At the r2SCAN+rVV10 level, Sc3AsO6 (space group P21/m) shows a density of 3.70 g/cm³, an energy above competing phases of 57 meV/atom and a cohesive energy of 6.49 eV/atom.